First-principles data

Crystal	Space group	Method	Result
ZnCo3O4	Pmn21	DFT-r2SCAN	maximum local magnetic moment 2.36 μ_B; magnetization 0.00 T; energetic preference for ferromagnetism over the lowest-lying alternative ordering -61.2 meV per magnetic atom
NiMnTeO6	No. 102	DFT-HSE06	maximum local magnetic moment 2.68 μ_B; magnetization 0.64 T; energetic preference for ferromagnetism over the lowest-lying alternative ordering 1 meV per magnetic atom
KCuMnS2	P42/mmc	DFT-r2SCAN	maximum local magnetic moment 3.95 μ_B; magnetization 0.00 T; energetic preference for ferromagnetism over the lowest-lying alternative ordering -165 meV per magnetic atom
Gd2FeIr3	No. 166	DFT-PBE	maximum local magnetic moment 7.02 μ_B; magnetization 1.27 T; absolute spin polarisation at the Fermi level 4 %; energetic preference for ferromagnetism over the lowest-lying alternative ordering -39 meV per magnetic atom